Computed values

| compound | case | method | remark | result |
|---|---|---|---|---|
| elementary step CH2C(CH2)O* + O* → CH2C(CH)O* + OH* on Ru(10-15) | - | RPBE//rev-vdW-DF2 | not checked against measurements | energy of reaction with all species adsorbed separately 0.41 eV |
| Pt(111) (clean surface) | reaction MoCp2H2 → MoH2(C5H5)* + C5H5* (MoCp2H2 = bis(cyclopentadienyl)dihydridomolybdenum), simulation cell cross-section 1.07 nm² | rev-vdW-DF2//r2SCAN+rVV10 | not checked against measurements; its electronic state is in doubt; the path was followed in a higher electronic state | ΔE_rxn (separated reactants → adsorbed products) -3.17 eV |
| the reaction Al(CH3CH(CH2)CH3)2* + RhCl(CO)2* → Al(CH3CH(CH2)CH3)2Cl* + Rh(CO)2* on Al/Rh-terminated RhAl(110) | - | r2SCAN+rVV10//rev-vdW-DF2 | this method puts whole depositions too far uphill; an adsorbate has partly split | energy of reaction with all species adsorbed separately -0.71 eV |
| decomposition of Pt(CH2CHCH2)* to Pt* + CH2CHCH2* over silicon-terminated PtSi(011) (indexed with b < a < c) | - | RPBE//rev-vdW-DF2 | this method puts whole depositions too far uphill | energy of reaction with all species adsorbed separately 0.40 eV |
| SiF2CH3(a) → CH3(a) + SiF2(a), CoSi(100), Co/Si termination | - | rev-vdW-DF2 | not checked against measurements | energy of reaction with all species adsorbed separately 0.29 eV |
| Ge(001) 2×1 surface without co-adsorbates | reaction SiH2Cl* → SiH2* + Cl* (decomposition of an adsorbed fragment; the group's Cl moves to a surface Ge atom that is three or more bonds from its site, and its Si atom bonds to a surface Ge atom that is two bonds from its site) at the two atoms of one dimer (Ge-SiH2Cl and Sn-Cl), periodic surface cell, 2.56 nm² | RPBE//r2SCAN+rVV10 | not checked against measurements; a state with two lone dangling bonds may have a lower, spin-polarized form; other bonds change too | reaction energy 0.82 eV |
| amorphous HfO2 film surface with an areal OH density of 6.7/nm² | reaction O-H* + SiMe3(NEt2) → O-SiMe3* + HNEt2 (SiMe3(NEt2) = (diethylamino)trimethylsilane), simulation cell cross-section 1.19 nm² | HSE06-D3(BJ)//r2SCAN+rVV10 | not checked against measurements; one patch of a glass that a learned potential made | ΔE_rxn (separated reactants → adsorbed products) -1.55 eV; reaction energy to the fully separated products, referenced to the separated reactants -0.84 eV; ΔE_rxn (separated reactants → separated products, surface annealed) -0.93 eV; desorption energy E_des of the gas-phase product 0.71 eV |
| splitting of surface-bound Ti(N(CH3)2)(NH3) into Ti(NH3) and N(CH3)2 adsorbates on the nitrogen/titanium-terminated (100) face of TiN | - | rev-vdW-DF2 | this method puts whole depositions too far uphill | energy of reaction with all species adsorbed separately 1.33 eV |
| Si0.5Ge0.5(100)-(2×1), with one H on each dimer atom | reaction Ge-H* + SiHCl3 → Ge-Cl* + SiH2Cl2, 1.22 nm² cell | optB88-vdW//r2SCAN+rVV10 | not checked against measurements; one random arrangement of the alloy | ΔE_rxn (separated reactants → adsorbed products) -0.28 eV; reaction energy to the fully separated products, referenced to the separated reactants 0.04 eV; desorption energy E_des of the gas-phase product 0.32 eV |
| Au(111) with 7.7 F per nm² on its terrace | etch step *AuF + *F → AuF2(g) (the Au is an adatom, and takes F from the terrace), 1.16 nm² cell | r2SCAN+rVV10 | not checked against measurements; the initial surface has a lower form; the open-shell product is less sure | overall reaction energy to the desorbed products 1.07 eV |
| amorphous Si3N4 with 4.3 NH2 and 4.3 NH per nm² | reaction N-H* + Hf(NMe2)4 → N-Hf(NMe2)3* + HNMe2 (first ligand exchange), periodic surface cell, 1.16 nm² | HSE06-D3(BJ)//r2SCAN+rVV10 | not checked against measurements; its edge-sharing tetrahedra may be unusually reactive; one patch of a glass that a learned potential made | reaction energy with both reactants and products at infinite separation -0.93 eV; product-complex energy relative to the separated reactants (products adsorbed, not yet desorbed) -1.52 eV; desorption energy E_des (gaseous product) 0.60 eV |
| SiFCH3(a) → CH3(a) + SiF(a) at the Si-terminated CoSi2(111) surface | - | r2SCAN+rVV10//rev-vdW-DF2 | not checked against measurements | energy of reaction with all species adsorbed separately -0.05 eV |
| Al(CH3CH(CH2)CH3)Br2* → AlBr2* + CH3CH(CH2)CH3* on the Al-terminated Al3Ti(110) surface | - | r2SCAN+rVV10//rev-vdW-DF2 | this method puts whole depositions too far uphill | energy of reaction with all species adsorbed separately 0.33 eV |
| Al(CH3)3F* + IrF5* -> Al(CH3)2F* + Ir(CH3)F5* on Al/Ir-terminated IrAl (110) | - | RPBE//rev-vdW-DF2 | this method puts whole depositions too far uphill | energy of reaction with all species adsorbed separately 0.15 eV |
| reaction of adsorbed WOCl4 with adsorbed SiH3 to form adsorbed WOCl3 and SiH3Cl on W(110) | - | r2SCAN+rVV10//rev-vdW-DF2 | this method puts whole depositions too far uphill | energy of reaction with all species adsorbed separately -0.42 eV |
| conversion of adsorbed AlH3F and adsorbed RuF4 into adsorbed RuHF4 and adsorbed AlH2F on Al-terminated RuAl(100) | - | rev-vdW-DF2 | this method puts whole depositions too far uphill | energy of reaction with all species adsorbed separately 0.85 eV |